We ran optB88-vdW//r²SCAN+rVV10 on the reaction SiPh(OMe)3 → SiPh(OMe)2* + OMe* (with one of the surface's OH pulled off it and onto the Si, so that the unit has no bond to the surface; SiPh(OMe)3 = trimethoxy(phenyl)silane) on OH-terminated amorphous Al2O3 (7.2 OH nm⁻²) (supercell area of 2.22 nm²) (remark: r2SCAN+rVV10 missed its lab check on barriers; a higher saddle may lie on the way; one patch of a glass that a learned potential made; the slab has a lower form) and found that its E_TS − E_IS, with the adsorbed state as initial state (IS) is 1.19 eV and its ΔE‡ relative to the separated reactants is -0.64 eV. We ran r²SCAN+rVV10 on the reaction RuCpEt(CO)2 → Ru(C5H5)(CO)2* + Et* (RuCpEt(CO)2 = dicarbonyl(cyclopentadienyl)(ethyl)ruthenium) on pristine Co(0001) (supercell area of 0.84 nm²) (remark: this method missed its lab check on barriers; a lower path may exist; a structure isn't fully relaxed) and found that its E_TS − E_IS, with the adsorbed state as initial state (IS) is 0.78 eV and its ΔE‡ relative to the separated reactants is -1.51 eV. When the reaction Mo(NtBu)2(NMe2)2 → C12H29MoN4* + H* (by C-H scission; Mo(NtBu)2(NMe2)2 = bis(tert-butylimido)bis(dimethylamido)molybdenum) on disordered RuO2 adlayer on Ru(0001) with surface OH coverage of 3.8 per nm² (model of native RuOx on Ru) (supercell area of 1.57 nm²) is calculated with optB88-vdW//r²SCAN+rVV10 (remark: r2SCAN+rVV10 missed its lab check on barriers; includes a change of the surface's moments; its electronic state is in doubt; one patch of a glass that a learned potential made), the E_TS − E_IS, with the adsorbed state as initial state (IS) is 1.08 eV. When the reaction Ru(tmm)(CO)3 → Ru(tmm)(CO)2* + CO (Ru(tmm)(CO)3 = tricarbonyl(trimethylenemethane)ruthenium) on amorphous HfO2 with 6.7 × 10¹⁴ F atoms/cm² (supercell area of 1.19 nm²) is calculated with HSE06-D3(BJ)//r²SCAN+rVV10 (remark: r2SCAN+rVV10 missed its lab check on barriers; one patch of a glass that a learned potential made; the slab has a lower form), the E_TS − E_IS, with the adsorbed state as initial state (IS) is 1.92 eV and the ΔE‡ relative to the separated reactants is 0.78 eV. When the reaction MoH(C5H5)2* + H2 → MoH2(C5H5)* + CpH on β-Si3N4(0001) with 6.0 OH and 6.0 NH per nm², carrying the product of O-H* + MoCp2H2 → O-MoH(C5H5)2* + H2 (supercell area of 1.50 nm²) is calculated with rev-vdW-DF2//r²SCAN+rVV10 (remark: not checked against measurements; the slab has a lower form), the E_TS − E_IS, with the adsorbed state as initial state (IS) is 2.04 eV, the ΔE‡ relative to the separated reactants is 1.97 eV and the reaction energy between isolated reactants and isolated products is 1.53 eV. When the reaction O-H* + HfCp(NMe2)3 → O-Hf(C5H5)(NMe2)2* + HNMe2 (HfCp(NMe2)3 = (cyclopentadienyl)tris(dimethylamido)hafnium) on (OH + H)/Si(100)-(2×1) (1 OH and 1 H per dimer, all OH on the same side of the row) (supercell area of 1.18 nm²) is calculated with ωB97M-V//r²SCAN+rVV10 (remark: r2SCAN+rVV10 missed its lab check on barriers), the E_TS − E_IS, with the adsorbed state as initial state (IS) is 0.12 eV and the ΔE‡ relative to the separated reactants is -0.94 eV. When the reaction Ru(EtCp)* + H2 → RuH* + EtCpH on methylated amorphous SiO2 (a model of SiOCH), with 2.8 Si-CH3 and 1.4 OH per nm², carrying the product of O-H* + Ru(EtCp)(NC4H4) → O-Ru(EtCp)* + pyrrole (supercell area of 1.45 nm²) is calculated with HSE06-D3(BJ)//r²SCAN+rVV10 (remark: not checked against measurements; from a constrained structure, not a true saddle; one patch of a glass that a learned potential made; the adsorbed and transition states count from slightly different forms of the surface; the reference surface relaxed to a lower form; the slab may have a lower form), the E_TS − E_IS, with the adsorbed state as initial state (IS) is 1.20 eV. We ran r²SCAN+rVV10 on the reaction C3H4F3S* → C3H4F3* + S* at a full inhibitor layer of CF3C2H4SH (bound by CF3C2H4SH → C3H4SF3* + ½ H2; 6.1 per nm²) on pristine Cu(111) (supercell area of 1.48 nm²) (remark: this method missed its lab check on layers' densities and losses; a structure isn't fully relaxed) and found that its activation barrier is 1.54 eV. We ran RPBE//r²SCAN+rVV10 on the reaction C5H13O2Si* + H2O → C5H14O3Si + H* at a full inhibitor layer of trimethoxy(propyl)silane (bound by Si(nPr)(OMe)3 + H* → SiC5H13O2* + CH4O; 1.8 per nm²) on TiN(111) terminated by a full O overlayer where the next N plane would sit, with one H per three O (supercell area of 1.62 nm²) (remark: r2SCAN+rVV10 missed its lab check on layers' densities and losses; other bonds change too) and found that its E_TS − E_IS, with the adsorbed state as initial state (IS) is 2.38 eV, its ΔE‡ relative to the separated reactants is 2.12 eV, its final-state energy with products adsorbed, relative to reactants at infinite separation is -0.20 eV, its reaction energy between isolated reactants and isolated products is -0.44 eV and its energy cost of desorbing the volatile by-product is -0.24 eV. We ran optB88-vdW//r²SCAN+rVV10 on the reaction TiBr4 → TiBr4* (between the inhibitors) at a full inhibitor layer of butanethiol (bound by BuSH → C4H9S* + ½ H2; 5.7 per nm²), less one molecule per cell, on bare Ru(0001) (1.57 nm² cell) (remark: not checked against measurements; the adsorbed precursor is ionized, so this holds only at about one per cell; the inhibitors move aside, over an unknown barrier; the top may be a constrained point on the way into the layer) and found that its E_TS − E_IS, with the adsorbed state as initial state (IS) is 1.25 eV. We ran r²SCAN+rVV10 on the reaction Ge-H* + HfCl4 → Ge-HfCl3* + HCl on Ge(100)-(2×1), with one H on each dimer atom (1.28 nm² cell) (remark: this method missed its lab check on barriers) and found that its E_TS − E_IS, with the adsorbed state as initial state (IS) is 1.48 eV and its ΔE‡ relative to the separated reactants is 0.93 eV. We ran rev-vdW-DF2//r²SCAN+rVV10 on the reaction SiMe2(NMe2)2 → SiMe2(NMe2)* + NMe2* (SiMe2(NMe2)2 = bis(dimethylamino)dimethylsilane) on wurtzite CoO(0001) with 5.7 bridging OH per nm² (a model of cobalt's native oxide) (1.40 nm² cell) (remark: r2SCAN+rVV10 missed its lab check on barriers; includes a rearrangement of the surface; this method nearly closes the oxide's gap) and found that its E_TS − E_IS, with the adsorbed state as initial state (IS) is 0.69 eV.